We ran rev-vdW-DF2 on CH$_3$O adsorbed on Mo(110) already carrying 3.6 PF$_3$ adsorbates per square nanometre (periodic surface cell of 1.12 square nanometres) and found that its shortest bond from adsorbate O to surface Mo is 2.13 Å, its C-H bond length within the adsorbate is 1.10 Å and its C-O bond length within the adsorbate is 1.46 Å.